First-principles data

scheelite-type calcium molybdate [I41/a, No. 88], under uniaxial strain of +3% in the [110] direction, other dimensions fixed | PBEsol | strain-induced change in total energy 4.631 meV per atom | σ (uniaxial, tension positive) 3.632 GPa
AlBP2 [P-4m2], -1.5% uniaxial strain along [110] | r²SCAN+D3(BJ) | strain-induced change in total energy 1.581 meV per atom | σ (uniaxial, tension positive) -2.088 GPa
Al6Si5 [R-3c], -0.8% biaxial strain in the (0001) plane | r2SCAN | strain-induced change in total energy 1.330 meV per atom | avg. in-plane stress (+ = tension) -1.395 GPa
Pb3Sn2S2Se3 [R3m], -1.5% biaxial strain in the (11-20) plane, other dimensions held | r2SCAN | strain-induced change in total energy 2.780 meV per atom | avg. in-plane stress (+ = tension) -1.420 GPa
8H-silicon carbide [P63mc, No. 186], uniaxially strained by +3% along [1-100] | PBEsol | strain-induced change in total energy 13.01 meV per atom | σ (uniaxial, tension positive) 13.35 GPa
PbBaI [R-3m, No. 166], uniaxially strained by +1% along [11-20] | r²SCAN+rVV10 | strain-induced change in total energy 0.316 meV per atom | σ (uniaxial, tension positive) 0.234 GPa
HfCaNa2Te4 [P2/m, No. 10], (001) in-plane biaxial strain of -1.6% | PBEsol | strain-induced change in total energy 3.183 meV per atom | avg. in-plane stress (+ = tension) -1.079 GPa
LiAg3I4 [I-42m], +1% biaxial strain in the (001) plane | PBEsol | strain-induced change in total energy 0.339 meV per atom | avg. in-plane stress (+ = tension) 0.164 GPa